{"formula": "anatase TiO₂ supercell of 8 formula units with 2 Ti replaced by Sr and 2 O vacancies", "case": "minimum-energy configuration among those examined, no residual stress, sp. gr. P1̄, anatase parent-cell axes (a ≤ b), monodomain at constant strain and 0 K", "xc": "DFT-LDA", "remark": "the same calculation in r2SCAN+rVV10 missed its lab check; the anatase cell is probably only metastable; the anatase cell is partly reconstructed", "lowest principal static dielectric constant": 11.1, "median eigenvalue of the static permittivity tensor εs": 13.9, "ε_static (largest eigenvalue)": 16.4}
{"formula": "Ruddlesden-Popper Sr₃Ti₂O₇ in which potassium occupies 2 of the Sr sites and tantalum occupies 2 of the Ti sites in each 2-formula-unit cell", "case": "lowest arrangement found, stress-free, space group C2, the ideal Ruddlesden-Popper cell's axes a ≤ b, single domain at 0 K and fixed strain", "xc": "DFT (PBEsol)", "remark": "the same calculation in r2SCAN+rVV10 missed its lab check; a very soft mode makes the permittivity uncertain along one axis; the cell is polar, so this may be a frozen ferroelectric's response", "lowest principal static dielectric constant": 15.4, "median eigenvalue of the static permittivity tensor εs": 144, "ε_static (largest eigenvalue)": 171}
{"formula": "rutile TiO2 with 2 La for Ti and 1 O vacancy in 8 formula units", "case": "lowest arrangement found, stress-free, space group P1, the ideal rutile cell's axes a ≤ b, single domain at 0 K and fixed strain", "xc": "r²SCAN+rVV10 with PBEsol's Born charges and ε∞", "remark": "this method missed its lab check; the rutile cell is probably only metastable; the rutile cell is partly reconstructed; undoped rutile TiO2 comes out much too soft", "lowest principal static dielectric constant": 13.7, "median eigenvalue of the static permittivity tensor εs": 25.6, "ε_static (largest eigenvalue)": 32.0}
{"formula": "(111)-oriented rock-salt SrO/BaO superlattice", "case": "repeat unit of 2 + 1 cation layers, cell fully relaxed in P3̄m1, pseudocubic a, b, c from shortest to longest, fixed-cell monodomain response at 0 K", "xc": "DFT (PBEsol)", "remark": "not checked against measurements", "lowest principal static dielectric constant": 28.2, "median eigenvalue of the static permittivity tensor εs": 30.5, "ε_static (largest eigenvalue)": 30.5}
{"formula": "Al-doped rutile TiO₂ with 2 Al replacing Ti and 1 O vacancy per 8 formula units", "case": "pseudomorphic (110) film on SnO₂, lowest-energy arrangement identified, space group P1, parent rutile axes, a ≤ b, single-domain constant-strain response at 0 K", "xc": "DFT-LDA", "remark": "the same calculation in r2SCAN+rVV10 missed its lab check; the cell is polar, so this may be a frozen ferroelectric's response; undoped rutile TiO2 comes out much too soft", "lowest principal static dielectric constant": 31.0, "median eigenvalue of the static permittivity tensor εs": 44.7, "ε_static (largest eigenvalue)": 51.2}
{"formula": "La-doped rutile TiO₂ with 2 La replacing Ti and 1 O vacancy per 8 formula units", "case": "pseudomorphic (110) film on SnO₂, lowest-energy arrangement identified, space group P1, parent rutile axes, a ≤ b, single-domain constant-strain response at 0 K", "xc": "r²SCAN+rVV10 with PBEsol's Born charges and ε∞", "remark": "this method missed its lab check; the rutile cell is probably only metastable; the rutile cell is partly reconstructed; functionals disagree on how polar it is; for one orientation of the dopants; undoped rutile TiO2 comes out much too soft", "lowest principal static dielectric constant": 15.7, "median eigenvalue of the static permittivity tensor εs": 22.4, "ε_static (largest eigenvalue)": 37.4}
{"formula": "La-substituted anatase TiO₂ with 2 La on the Ti sublattice and 1 vacancy on the O sublattice per 16 f.u.", "case": "lowest-energy configuration found, relaxed to zero stress, space group P1, parent anatase axes with a ≤ b, single domain at 0 K and constant strain", "xc": "r²SCAN+rVV10 with PBEsol's Born charges and ε∞", "remark": "this method missed its lab check; the anatase cell is partly reconstructed; functionals give different space groups; the cell is polar, so this may be a frozen ferroelectric's response", "lowest principal static dielectric constant": 24.8, "median eigenvalue of the static permittivity tensor εs": 41.0, "ε_static (largest eigenvalue)": 63.6}
{"formula": "rutile TiO2 with 1 Al for Ti and 1 P for Ti in 8 formula units", "case": "lowest arrangement found, stress-free, space group P1, the ideal rutile cell's axes a ≤ b, single domain at 0 K and fixed strain", "xc": "DFT (PBEsol)", "remark": "the same calculation in r2SCAN+rVV10 missed its lab check; the cell is polar, so this may be a frozen ferroelectric's response; undoped rutile TiO2 comes out much too soft", "lowest principal static dielectric constant": 28.6, "median eigenvalue of the static permittivity tensor εs": 50.5, "ε_static (largest eigenvalue)": 54.0}
{"formula": "BaTiO₃ crystallized in a perovskite lattice", "case": "(110) film clamped to the lattice of SrRuO3, space group Amm2, pseudocubic axes a ≤ b, single domain at 0 K and fixed strain", "xc": "r²SCAN+rVV10 with PBEsol's Born charges and ε∞", "remark": "this method missed its lab check; the cell is polar, so this may be a frozen ferroelectric's response", "lowest principal static dielectric constant": 35.7, "median eigenvalue of the static permittivity tensor εs": 46.9, "ε_static (largest eigenvalue)": 158}
{"formula": "RP-type layered perovskite Sr₃Hf₂O₇", "case": "(001) film at +2% biaxial strain, space group Cmc21, the ideal Ruddlesden-Popper cell's axes a ≤ b, single domain at 0 K and fixed strain", "xc": "r²SCAN+rVV10 with PBEsol's Born charges and ε∞", "remark": "not checked against measurements; the cell is polar, so this may be a frozen ferroelectric's response", "lowest principal static dielectric constant": 15.9, "median eigenvalue of the static permittivity tensor εs": 24.8, "ε_static (largest eigenvalue)": 52.6}
{"formula": "(La, Al) co-doped Ruddlesden-Popper Sr₃Ti₂O₇ (2 La on Sr sites and 2 Al on Ti sites per 2 formula units)", "case": "lowest arrangement found, stress-free, space group P21/m, the ideal Ruddlesden-Popper cell's axes a ≤ b, single domain at 0 K and fixed strain", "xc": "DFT (PBEsol)", "remark": "the same calculation in r2SCAN+rVV10 missed its lab check; its symmetry isn't settled", "lowest principal static dielectric constant": 19.9, "median eigenvalue of the static permittivity tensor εs": 34.2, "ε_static (largest eigenvalue)": 36.4}
{"formula": "(Y, H) co-doped rutile TiO₂ (2 Ti-site Y and 2 interstitial H in 8 f.u.)", "case": "lowest arrangement found, stress-free, space group Ima2, the ideal rutile cell's axes a ≤ b, single domain at 0 K and fixed strain", "xc": "DFT (PBEsol)", "remark": "the same calculation in r2SCAN+rVV10 missed its lab check; undoped rutile TiO2 comes out much too soft", "lowest principal static dielectric constant": 23.8, "median eigenvalue of the static permittivity tensor εs": 60.2, "ε_static (largest eigenvalue)": 62.6}
{"formula": "perovskite SrTiO₃ with 2 Sr replaced by Y and 2 Ti by Al in a supercell of 8 formula units", "case": "single quasirandom supercell, lattice fixed at its zero-stress parameters, P1 symmetry, a ≤ b ≤ c in pseudocubic notation, single-domain state at 0 K", "xc": "DFT-LDA", "remark": "the same calculation in r2SCAN+rVV10 missed its lab check; the cell is polar, so this may be a frozen ferroelectric's response; omits the quantum motion that keeps real SrTiO3 non-polar", "lowest principal static dielectric constant": 57.1, "median eigenvalue of the static permittivity tensor εs": 71.3, "ε_static (largest eigenvalue)": 81.1}
{"formula": "perovskite SrTiO₃:Sc,Ta (1 Sc_Ti + 1 Ta_Ti per 8 f.u.)", "case": "Cm symmetry, lowest in energy of the configurations tested, zero-stress cell, axes apc ≤ bpc ≤ cpc, single domain at constant strain and 0 K", "xc": "DFT-LDA", "remark": "the same calculation in r2SCAN+rVV10 missed its lab check; a very soft mode makes the permittivity uncertain along one axis; functionals give different space groups; the cell is polar, so this may be a frozen ferroelectric's response; omits the quantum motion that keeps real SrTiO3 non-polar", "lowest principal static dielectric constant": 101, "median eigenvalue of the static permittivity tensor εs": 293, "ε_static (largest eigenvalue)": 960}
{"formula": "rutile TiO₂ codoped with 1 La_Ti and 1 Sb_Ti per 8 f.u.", "case": "stress-free C2 phase, most stable arrangement tested, ideal rutile frame with a ≤ b, single-domain state at fixed strain and 0 K", "xc": "r²SCAN+rVV10 with PBEsol's Born charges and ε∞", "remark": "this method missed its lab check; the rutile cell is partly reconstructed; functionals give different forms of the rutile cell; the cell is polar, so this may be a frozen ferroelectric's response; undoped rutile TiO2 comes out much too soft", "lowest principal static dielectric constant": 21.3, "median eigenvalue of the static permittivity tensor εs": 38.8, "ε_static (largest eigenvalue)": 51.9}
{"formula": "SrHfO₃ crystallized in a perovskite lattice", "case": "monodomain P1̄ phase under 0% (110) epitaxial strain, pseudocubic axes chosen so that a ≤ b, 0 K, lattice vectors fixed", "xc": "DFT-LDA", "remark": "not checked against measurements", "lowest principal static dielectric constant": 26.0, "median eigenvalue of the static permittivity tensor εs": 28.4, "ε_static (largest eigenvalue)": 29.8}
{"formula": "anatase modification of TiO₂", "case": "monodomain C2/c phase under -3% (112) epitaxial strain, ideal anatase axes chosen so that a ≤ b, 0 K, lattice vectors fixed", "xc": "DFT-LDA", "remark": "the same calculation in r2SCAN+rVV10 missed its lab check", "lowest principal static dielectric constant": 24.2, "median eigenvalue of the static permittivity tensor εs": 42.9, "ε_static (largest eigenvalue)": 56.0}
{"formula": "anatase-type TiO₂ with Ti-site co-doping by 1 Y and 1 Ta per 16 formula units", "case": "lowest-energy configuration found, relaxed to zero stress, space group P1, parent anatase axes with a ≤ b, single domain at 0 K and constant strain", "xc": "DFT-LDA", "remark": "the same calculation in r2SCAN+rVV10 missed its lab check; a very soft mode makes the permittivity uncertain along one axis; the cell is polar, so this may be a frozen ferroelectric's response", "lowest principal static dielectric constant": 25.0, "median eigenvalue of the static permittivity tensor εs": 50.1, "ε_static (largest eigenvalue)": 109}
{"formula": "SrZrO₃ crystallized in a perovskite lattice", "case": "monodomain Pnma phase, (001) film biaxially strained by 0%, pseudocubic setting with a ≤ b, fixed-strain response at 0 K", "xc": "DFT-LDA", "remark": "not checked against measurements", "lowest principal static dielectric constant": 31.5, "median eigenvalue of the static permittivity tensor εs": 32.9, "ε_static (largest eigenvalue)": 36.1}
{"formula": "Ca-doped anatase TiO₂ with 1 Ca on the Ti sublattice and 2 H at interstitial sites per 8 f.u.", "case": "lowest-energy configuration found, relaxed to zero stress, space group P1, parent anatase axes with a ≤ b, single domain at 0 K and constant strain", "xc": "DFT (PBEsol)", "remark": "the same calculation in r2SCAN+rVV10 missed its lab check; the cell is polar, so this may be a frozen ferroelectric's response", "lowest principal static dielectric constant": 22.9, "median eigenvalue of the static permittivity tensor εs": 37.1, "ε_static (largest eigenvalue)": 46.7}
{"formula": "(111)-oriented SrTiO₃/SrHfO₃ perovskite superlattice", "case": "repeat unit of 1 + 1 cation layers, cell fully relaxed in P21/c, pseudocubic a, b, c from shortest to longest, fixed-cell monodomain response at 0 K", "xc": "DFT (PBEsol)", "remark": "the same calculation in r2SCAN+rVV10 missed its lab check; omits the quantum motion that keeps real SrTiO3 non-polar", "lowest principal static dielectric constant": 53.0, "median eigenvalue of the static permittivity tensor εs": 60.9, "ε_static (largest eigenvalue)": 68.6}
{"formula": "perovskite SrTiO3 with 1 La for Sr and 1 Al for Ti in 4 formula units", "case": "lowest arrangement found, (001) film at +2% biaxial strain, space group P1, pseudocubic axes a ≤ b, single domain at 0 K and fixed strain", "xc": "DFT (PBEsol)", "remark": "the same calculation in r2SCAN+rVV10 missed its lab check; a very soft mode makes the permittivity uncertain normal to the film; functionals disagree on how polar it is; for one orientation of the dopants; the cell is polar, so this may be a frozen ferroelectric's response; omits the quantum motion that keeps real SrTiO3 non-polar", "lowest principal static dielectric constant": 53.9, "median eigenvalue of the static permittivity tensor εs": 112, "ε_static (largest eigenvalue)": 129}
{"formula": "perovskite SrTiO₃ with 1 Ti replaced by In and 1 O by F in a supercell of 4 formula units", "case": "0 K clamped monodomain response, lowest-energy atomic arrangement found, zero-stress geometry in P1, axes apc ≤ bpc ≤ cpc", "xc": "DFT (PBEsol)", "remark": "the same calculation in r2SCAN+rVV10 missed its lab check; the cell is polar, so this may be a frozen ferroelectric's response; omits the quantum motion that keeps real SrTiO3 non-polar", "lowest principal static dielectric constant": 38.3, "median eigenvalue of the static permittivity tensor εs": 43.7, "ε_static (largest eigenvalue)": 105}
{"formula": "anatase TiO₂ supercell of 8 formula units with 4 Ti replaced by Ga and 2 O vacancies", "case": "lowest-energy configuration found, relaxed to zero stress, space group P1, parent anatase axes with a ≤ b, single domain at 0 K and constant strain", "xc": "DFT (PBEsol)", "remark": "the same calculation in r2SCAN+rVV10 missed its lab check; the anatase cell is probably only metastable; the anatase cell is partly reconstructed", "lowest principal static dielectric constant": 13.6, "median eigenvalue of the static permittivity tensor εs": 19.6, "ε_static (largest eigenvalue)": 24.0}
{"formula": "perovskite CaTiO3 with 5 Zr for Ti in 8 formula units", "case": "one quasi-random cell, stress-free, space group P1, pseudocubic axes a ≤ b ≤ c, single domain at 0 K and fixed strain", "xc": "DFT-LDA", "remark": "the same calculation in r2SCAN+rVV10 missed its lab check; the cell is polar, so this may be a frozen ferroelectric's response; r2SCAN+rVV10 overestimates undoped CaTiO3's permittivity", "lowest principal static dielectric constant": 34.4, "median eigenvalue of the static permittivity tensor εs": 41.5, "ε_static (largest eigenvalue)": 54.6}
{"formula": "perovskite SrHfO3 with 1 Mg for Hf and 1 O vacancy in 8 formula units", "case": "lowest arrangement found, stress-free, space group P1, pseudocubic axes a ≤ b ≤ c, single domain at 0 K and fixed strain", "xc": "DFT (PBEsol)", "remark": "the same calculation in r2SCAN+rVV10 missed its lab check", "lowest principal static dielectric constant": 22.3, "median eigenvalue of the static permittivity tensor εs": 26.8, "ε_static (largest eigenvalue)": 30.0}
{"formula": "RP-type layered perovskite Sr₃Ti₂O₇", "case": "(001) film clamped to the lattice of SrRuO3, space group I4/mmm, the ideal Ruddlesden-Popper cell's axes a ≤ b, single domain at 0 K and fixed strain", "xc": "DFT-LDA", "remark": "the same calculation in r2SCAN+rVV10 missed its lab check", "lowest principal static dielectric constant": 26.1, "median eigenvalue of the static permittivity tensor εs": 157, "ε_static (largest eigenvalue)": 164}
{"formula": "a (001) superlattice of rutile TiO2 and SiO2", "case": "7 and 1 cation planes in turn, stress-free, space group C2/m, the ideal rutile cell's axes a ≤ b, single domain at 0 K and fixed strain", "xc": "DFT-LDA", "remark": "the same calculation in r2SCAN+rVV10 missed its lab check; undoped rutile TiO2 comes out much too soft", "lowest principal static dielectric constant": 96.4, "median eigenvalue of the static permittivity tensor εs": 97.3, "ε_static (largest eigenvalue)": 143}
{"formula": "CaTiO₃ in the perovskite structure with 1 H_i and 1 Ti-site Al per 8 f.u.", "case": "0 K clamped monodomain response, lowest-energy atomic arrangement found, zero-stress geometry in P1, axes apc ≤ bpc ≤ cpc", "xc": "DFT-LDA", "remark": "the same calculation in r2SCAN+rVV10 missed its lab check; the cell is polar, so this may be a frozen ferroelectric's response; r2SCAN+rVV10 overestimates undoped CaTiO3's permittivity", "lowest principal static dielectric constant": 73.4, "median eigenvalue of the static permittivity tensor εs": 99.9, "ε_static (largest eigenvalue)": 113}
{"formula": "Zr-substituted perovskite SrTiO₃ (3 Zr on Ti sites per 8 formula units)", "case": "single quasirandom supercell, lattice fixed at its zero-stress parameters, P1 symmetry, a ≤ b ≤ c in pseudocubic notation, single-domain state at 0 K", "xc": "DFT (PBEsol)", "remark": "the same calculation in r2SCAN+rVV10 missed its lab check; the cell is polar, so this may be a frozen ferroelectric's response; omits the quantum motion that keeps real SrTiO3 non-polar", "lowest principal static dielectric constant": 55.4, "median eigenvalue of the static permittivity tensor εs": 71.7, "ε_static (largest eigenvalue)": 79.7}
{"formula": "perovskite SrSnO3", "case": "(001) film at -2% biaxial strain, space group P21/m, pseudocubic axes a ≤ b, single domain at 0 K and fixed strain", "xc": "DFT-LDA", "remark": "not checked against measurements", "lowest principal static dielectric constant": 13.4, "median eigenvalue of the static permittivity tensor εs": 14.9, "ε_static (largest eigenvalue)": 17.5}
{"formula": "rutile TiO2 with 1 La for Ti and 1 F for O in 16 formula units", "case": "lowest arrangement found, stress-free, space group Cm, the ideal rutile cell's axes a ≤ b, single domain at 0 K and fixed strain", "xc": "DFT-LDA", "remark": "the same calculation in r2SCAN+rVV10 missed its lab check; the rutile cell is partly reconstructed; the rutile cell can't hold a distortion that may lower it; the cell is polar, so this may be a frozen ferroelectric's response; undoped rutile TiO2 comes out much too soft", "lowest principal static dielectric constant": 57.7, "median eigenvalue of the static permittivity tensor εs": 167, "ε_static (largest eigenvalue)": 221}